DFT results

Crystal	Space group	Case	measured	Theory	Remark	Result
orthorhombic TaMn2B4	Immm	(010) surface plane, 4.7 Å film	-	vdW-DF2	-	magnetic moment 0.51 μB per atom
Mg4As3P5	P1	-	-	GGA-PBEsol	-	static dielectric constant 10.2
BaAuAl6	P4/mmm	neutral Al vacancy (9-fold site), 32-atom cell, from the pure elements	-	WC	doubtful: it includes the strain energy of another functional's geometry	formation energy 1.63 eV
Y2CS	R-3m	neutral S interstitial, 28-atom cell	-	HSE06 hybrid DFT	-	theoretical widest gap near the Fermi level 0.798 eV; theoretical gap between filled and empty levels 0.798 eV
Ca2ZrO4	Pbam	(010) surface, 4.9 Å film	-	HSE06+BSE	-	binding energy of the lowest direct exciton 1.586 eV; energy of the lowest bright exciton 3.197 eV
orthorhombic MnFe3Co2	Cmmm	(010) surface plane, 11.9 Å film	-	HSEsol	doubtful: it includes the strain energy of another functional's geometry	surface energy 2.73 J/m²
orthorhombic HfTi2Ir2PdZnIn2	Amm2	-	-	GGA-PBEsol	-	formation energy -0.58 eV per atom
Fe5Rh	C2/m	(100) surface, 8.6 Å film	-	r2SCAN meta-GGA	-	surface energy 2.50 J/m²
monoclinic SrTeH6	C2/m	-	-	SevenNet-0 (machine-learned potential)	-	elastic Debye temperature 276.0 K
monoclinic W2Mo3Se10	Cm	sheet, 2 layers	bulk Mo0.6W0.4Se2 (alloy, P63/mmc): smallest direct gap = 1.55 eV (single crystal, 300 K, A exciton transition energy, exciton binding not added, piezoreflectance)	r2SCAN+rVV10	-	theoretical band gap 1.34 eV
tetragonal PdAuAgIn	I-4m2	(100) surface plane, 10.4 Å film	-	optPBE-vdW	-	work function 4.59 eV
YCu3P2	P-1	neutral Cu interstitial, 24-atom cell	-	GGA-PBEsol	-	largest shift of a host atom 0.871 Å
double perovskite Ba2TmNbO6	-	-	-	r2SCAN meta-GGA	-	spin polarisation near the Fermi level -100 %; largest spin moment on one atom 1.885 μB
orthorhombic CaN6	Fddd	Se atom occupying a N lattice site (SeN) (3-fold site), 2.08% Se	-	r2SCAN meta-GGA	-	net spin moment of the cell 1 μB; largest spin moment on one atom 0.194 μB
trigonal Pb6S2Se3Te	P-3m1	neutral S self-interstitial (S_i), 36-atom cell	-	optB88-vdW	-	theoretical widest gap near the Fermi level 0.222 eV; theoretical gap between filled and empty levels 0.222 eV
cubic TiTaCr4	F-43m	Zr atom occupying a Ti lattice site (ZrTi), 1 in 4	-	BEEF-vdW	-	density of states within about 0.4 eV of the Fermi level 0.826 states/eV per atom